Calculated properties

crystal	space group	case	theory	near-Fermi-level density of states (DOS, window half-width ≈ 0.4 eV) [states/eV per atom]
Pd$_4$Mo	#87	neutral molybdenum-site vacancy, supercell size: 30 atoms	r2SCAN+D3(BJ)	0.848